First-principles data

tetragonal BaTe3 (space group #113), temperature: 300 / r2SCAN+rVV10 / κL,c(300 K) from DFT (r2SCAN) + phonon BTE: 0.96 W/m-K
cubic TaAg3Te4 (space group #215), temperature: 300 / r2SCAN+rVV10 / κL,c(300 K) from DFT (r2SCAN) + phonon BTE: 2.23 W/m-K